DFT results

[HSE06-D3(BJ) on r2SCAN+rVV10 geometries] a bilayer of GaSe-type GaInS2 (S-In-Ga-S from the bottom) on GaSe in AbbA CaaC stacking, sites lettered from the bottom, anions in capitals, strained to a common lattice (remark: not checked against measurements; sensitive to the layer spacing, which this method didn't relax): energy relative to AbbA BccB stacking = -2.67 meV per unit cell